Simulation summary

monoclinic strontium acetylide, Sr_i×, 24-atom cell, Sr-rich growth conditions; GGA-PBE; defect formation energy: 3.08 eV
BaCdPF (space group P4/nmm); GGA-PBEsol; formation energy from the elements: -1.84 eV atom⁻¹